Computed values

| Crystal | Space group | Method | Density [g cm⁻³] | Decomposition energy (negative if stable) [meV per atom] | E_coh [eV per atom] |
|---|---|---|---|---|---|
| K2RuSbO6 | R3 | r2SCAN | 4.39 | 32 | 4.31 |